Computed values

Al3La2Ge4 (space group Cmce, no. 64) by DFT (r2SCAN) → reflectivity (450 nm) 62 %, reflectivity (550 nm) 60 %, reflectivity (633 nm) 61 %, reflectivity (650 nm) 61 %
AuPdTi6 (space group Pm-3, no. 200) by DFT (r2SCAN) → mean atoms-in-molecules (AIM) charge on Ti 0.81 e, mean atoms-in-molecules (AIM) charge on Pd -2.34 e, mean atoms-in-molecules (AIM) charge on Au -2.52 e
In2Pd4LaSr (space group P-6m2, no. 187) by DFT (r2SCAN) → Vzz at the Sr nucleus -5.89 ×10²¹ V/m², Sr-site field-gradient asymmetry parameter 0.00, Sr NQCC (absolute value) 43.5 MHz, highest Sr NQR frequency 7.24 MHz, Vzz at the La nucleus -7.44 ×10²¹ V/m², La-site field-gradient asymmetry parameter 0.00
Cr23C6 (space group Fm-3m, no. 225) by DFT (r2SCAN) → number of electrons in occupied 3d states per Cr atom 5.0, centre of gravity of the occupied Cr 3d states with respect to the Fermi energy -2.36 eV, number of electrons in occupied 2p states per C atom 3.4, centre of gravity of the occupied C 2p states with respect to the Fermi energy -4.90 eV
Rb2MoO8 (space group P21/c, no. 14) by DFT (r2SCAN) → Vzz at the Mo nucleus -9.14 ×10²¹ V/m², Mo-site field-gradient asymmetry parameter 0.12, Mo NQCC (absolute value) 4.86 MHz, highest Mo NQR frequency 1.45 MHz
FeCu2GeTe4 (space group I-42m, no. 121) by r2SCAN+rVV10 → Vzz at the Ge nucleus 0.54 ×10²¹ V/m², Ge-site field-gradient asymmetry parameter 0.26, Ge NQCC (absolute value) 2.58 MHz, highest Ge NQR frequency 0.428 MHz, Vzz at the Te nucleus 42.9 ×10²¹ V/m², Te-site field-gradient asymmetry parameter 0.07
ZrNaRbO3 (space group C2/c, no. 15) by DFT (r2SCAN) → CBM effective mass 0.53 mₑ
WPaTl2O6 (space group Fm-3m, no. 225) by DFT (r2SCAN) → enthalpy of formation -2.3 eV atom⁻¹
Na4MnNp3N8 (space group P-1) by r2SCAN shifted to the HSE06 gap → static index of refraction (electronic only) 2.85, electronic contribution to the dielectric constant 8.11, Δn (long-wavelength limit) 1.139, birefringence Δn at 589 nm 2.197, direct absorption edge (α = 1 μm⁻¹) 1.54 eV, calculated offset of the absorption onset above the band gap 0.01 eV
TiNpCl6 (space group C2/m, no. 12) by r2SCAN+U+rVV10 → enthalpy of formation -2.1 eV atom⁻¹
Au2PtY (space group Cmcm, no. 63) by DFT (r2SCAN) → reflectivity (450 nm) 55 %, reflectivity (550 nm) 54 %, reflectivity (633 nm) 53 %, reflectivity (650 nm) 53 %
LaNaRbBr5 (space group C2/c, no. 15) by r2SCAN+rVV10 shifted to the HSE06 gap → static index of refraction (electronic only) 1.69, electronic contribution to the dielectric constant 2.86, 589 nm refractive index 1.72, Δn (long-wavelength limit) 0.025, birefringence Δn at 589 nm 0.027, Abbe number 31